Calculated properties

We ran DFT-HSE06 on a complex of a nitrogen-for-oxygen substitution and the aluminum vacancy in alpha-Al2O3 (R-3c) (charge -3, spin 1/2, about C1 symmetry, nucleus: Al with 6 O at 1.91 to 1.92 Å, part of the defect, 3.71 Å from the atom with the most spin) (remark: the isotropic part lacks core polarization) and found that its ²⁷Al isotropic hyperfine coupling constant is -0.32 MHz and its axial part b of the aluminum-27 hyperfine interaction (A∥ = A_iso + 2b) is 0.41 MHz. We ran r2SCAN on HSE06 geometries on Ge on N's site in wurtzite AlN (P63mc) (charge 0, spin 1/2, about C1 symmetry, nucleus: Al with 3 N at 1.87 to 1.89 Å and 1 Ge at 2.24 Å, 2.24 Å from the atom with the most spin) (remark: the isotropic part lacks core polarization) and found that its ²⁷Al isotropic hyperfine coupling constant is -10.2 MHz and its axial part b of the aluminum-27 hyperfine interaction (A∥ = A_iso + 2b) is 1.96 MHz.